Computed values

PBEsol run on Ti2Pt2NiCuAl2 (P-4m2), at 2.5 GPa (remark: without LO-TO splitting) finished: highest zone-center phonon = 342 cm⁻¹